Calculated properties

[r²SCAN+rVV10] (NH2 + H)/AlN(10-10) at a coverage of one NH2 on each surface Al and one H on each surface N, reaction N-AlMeCl* + NH2 → N-AlCl(NH2)* + Me (ligand's substitution by a radical; following N-H* + AlMe2Cl → N-AlMeCl* + CH4; the grafted Al is bonded to one N and one NH2 of the surface), simulation box cross-sectional area: 0.93 nm2: ε_HOMO of the starting slab relative to the vacuum level = -5.77 eV, lowest unoccupied orbital energy of the unreacted slab on the vacuum scale = -1.59 eV, top of the slab's occupied states referenced to vacuum after the step once any gaseous product has left = -5.70 eV, slab ε_LUMO referenced to the vacuum level (after the step, any evolved gas removed) = -1.65 eV
[r²SCAN+rVV10] F-terminated Si(100)-(2×1) (one F per dimer atom), etch step F2(g) → F (on a further Si) + F (on the site's own Sn and its neighbour Si), with the surface's Sn-Si parted (the first reaction of F2 near the Sn-Si back bond of (*Si)2(*SiF)SnF; Sn in place of the reacting Si atom), simulation box with 1.18 nm² in-plane area (remark: its k-points omit Γ, so the gap may be too wide): position of the slab's highest filled level prior to reaction, with the vacuum level set to zero = -6.86 eV, slab conduction band minimum (CBM) including surface states, relative to vacuum, before reaction = -5.47 eV